First-principles data

r2SCAN+rVV10 predicts that magnesium-doped ZrO2 in the polar Pca2_1 phase, Mg on 9.38% of cation sites with compensating V_O on 4.69% of O sites (stress-free, one quasi-random Zr29Mg3O61 cell, uniform polarization reversal with oxygen crossing the cation planes, through Pbcm) (remark: a more distorted form of the stress-free polar phase is lower) has a mean anion displacement between the two polarization states, relative to the cations of 0.809 Å and an effective charge of an anion over its travel of -1.99 e.

HSE06 on r2SCAN+rVV10 geometries predicts that antipolar orthorhombic (Pbca) HfO2 with La on 6.25% of the cation sites and compensating vacancies on 1.56% of the O sites, with the dopants filling adjacent cation planes in turn, normal to the polar phase's c axis (stress-free, Hf30La2O63 cell) (remark: not checked against measurements) has a calculated bandgap energy (counting any defect levels) of 4.89 eV.